According to AM05, SnNi8Y2Ge (Immm) (remark: doubtful: it includes the strain energy of another functional's geometry) has a formation energy of -0.4 eV per atom.
According to LDA, Cu2NiMo (P4mm) has a formation energy of 0.0 eV per atom.
According to PET-MAD-S 1.6 (machine-learned potential), ZnMo4SiC2 (P-6m2) has a formation energy of -0.1 eV per atom.
At the HSE06 level, CoNiO2 (R-3m) shows a formation energy of -1.2 eV per atom.
At the HSE06 level, GaHg2CuSe4 (I-42m) shows a formation energy of -0.5 eV per atom.
At the HSE06 level, MgK2ZnH4F2 (I4/mmm) shows a formation energy of -1.1 eV per atom.
At the HSE06 level, AlTiIrNb (F-43m) (remark: not the ground state) shows a formation energy of -0.7 eV per atom.
At the PET-OMat-S+D3(BJ) (machine-learned potential) level, ordered Ga0.4Al0.6Sb (R3m) shows a formation energy of -0.1 eV per atom.
According to rVV10, PbMgSSe (P-6m2) has a formation energy of -1.0 eV per atom.
According to PET-MAD-S 1.6 (machine-learned potential), Mo5Nb (P4/mmm) has a formation energy of 0.0 eV per atom.
At the OFR2 level, B3PAsSb (Imm2) shows a formation energy of 0.0 eV per atom.
At the r²SCAN level, Mg2SnLi2Te4 (C2/m) shows a formation energy of -0.8 eV per atom.
According to PBEsol, ordered ZnSe0.5Te0.5 (R-3m) has a formation energy of -0.3 eV per atom.
At the MACE-MPA-0 (machine-learned potential) level, In2CdZr (P4/mmm) shows a formation energy of -0.2 eV per atom.
According to HSE06+D3(BJ), Pt2ZrS3Se3 (P3m1) has a formation energy of -0.9 eV per atom.
At the PBEsol level, Ga2InBAs3P (Cm) shows a formation energy of -0.1 eV per atom.